Calculated properties

Calculations on Au2AgSn (P-6m2) with PBEsol (remark: without LO-TO splitting) yield a highest Γ-point phonon frequency of 166 cm-1. Calculations on α-LiMgP with PBEsol (remark: without LO-TO splitting) yield a highest Γ-point phonon frequency of 348 cm-1.